Within r2SCAN on r2SCAN+rVV10 geometries, a surface F atom (bonded to Al, and to Hf of the adsorbate; 0.1 Å below the adsorbate-free surface's top heavy atom; F-Al 1.73 Å, F-adsorbate Hf 2.19 Å) beside reacted HfCl4 (split into Cl3Hf (on F) and Cl (on Al)) on fluorinated α-Al2O3(1-102) with 8.2 terminal and 8.2 bridging F per nm² (θ = 0.82 nm⁻²) (remark: the surface is metastable, as it has a lower form; other products may be lower) is found to have a Q_Bader of F (ground state) of -0.83 e and a net Bader charge of the core-ionized fluorine atom, core-hole charge included of -0.03 e.
Within r²SCAN, Sb-doped ZnSe (F-43m, 6.25% of Se sites substituted, 1.4×10²¹ cm⁻³) (periodic dopants in charge state q = 0, undoped lattice parameters from r2SCAN) (remark: not checked against measurements) is found to have a mean stress-free linear lattice strain of 0.488 %, a lattice strain Δa/a0 normalised by the number of dopant atoms per unit volume of 3.55 Å³ and a calculated energy gap change attributable purely to doping-induced lattice strain of -0.063 eV.